{"compound": "MnCoB₄", "space_group": "Pmn2₁, orthorhombic", "method": "r2SCAN+rVV10", "ΔH_f [eV/atom]": -0.19}
{"compound": "barium tetrafluoroberyllate", "space_group": "I4₁/a, tetragonal", "method": "hybrid DFT (HSE06)", "calculated electronic band gap [eV]": 9.83}
{"compound": "Ta₃SI₆Br", "space_group": "P3m1, trigonal", "method": "r2SCAN+rVV10", "ΔH_f [eV/atom]": -0.70}
{"compound": "NaMn₃O₆", "space_group": "Cmcm, orthorhombic", "method": "r2SCAN+rVV10", "V/N [A^3/atom]": 12.0}